formula  space group  case  method  remark  Zr-91 spin-dipolar hyperfine constant A_dip (A∥ = A_iso + 2A_dip) [MHz]
m-zirconia  -  complex formed by a Ca substitutional on Zr and H in an interstitial position, charge 0, spin 1/2, about C1 symmetry, nucleus: Zr with 7 O at 2.07 to 2.23 Å, 3.56 Å from the atom with the most spin, mean of 2 alike  r2SCAN on HSE06 geometries  this charge is never the stable one; the isotropic part lacks core polarization; in a test radical the isotropic part was over 25% off the all-electron value  -0.58
HfZrO4 (HZO)  Pc  complex formed by a La substitutional on Zr and H in an interstitial position, polar orthorhombic phase, Hf and Zr in alternate (001) planes, charge +1, spin 1/2, about C1 symmetry, nucleus: Zr with 7 O at 2.02 to 2.27 Å, 2.12 Å from the atom with the most spin  PBEsol on HSE06 geometries  a lower, rearranged state exists; the isotropic part lacks core polarization  -0.92
zircon (ZrSiO4)  -  Al substitutional on Si, charge 0, spin 1/2, about Cs symmetry, nucleus: Zr with 8 O at 2.10 to 2.36 Å, 2.36 Å from the atom with the most spin  HSE  a lower, rearranged state exists; the isotropic part lacks core polarization  0.34